First-principles data

Within VASP (vdW-DF2), CF$_2$BrI as modeled is found to have an E$_{latt}$ of 57.3 kJ mol⁻¹ and a molar volume V$_m$ of 75.7 cm³/mol.
Within VASP (PBE-MBD), CFBr$_3$ as modeled is found to have an E$_{latt}$ of 35.5 kJ mol⁻¹ and a molar volume V$_m$ of 86.0 cm³/mol.